low-density amorphous InGaZnO4 (5.53 g/cm³), O atom (neighbours In at 2.15 Å (which has 6 O), In at 2.22 Å (6 O), Zn at 2.26 Å (3 O), In at 2.45 Å (5 O), In at 2.46 Å (6 O); 2.69 Å from the defect) at an O vacancy holding one H (charge 0; as H on metal; the missing O was bonded to 1 In and 2 Zn; nearest metals Zn at 1.3 Å, Zn at 2.1 Å, In at 2.1 Å, Ga at 3.1 Å and Zn at 3.7 Å); HSE06 on r²SCAN geometries (remark: not checked against measurements; a learned potential made the glass; it may ionize in a larger cell; this form is never the stable one in HSE06); isotropic ¹⁷O hyperfine coupling -155 MHz; principal ¹⁷O hyperfine value (smallest in size) -137 MHz; principal ¹⁷O hyperfine value (middle in size) -138 MHz; principal ¹⁷O hyperfine value (largest in size) -190 MHz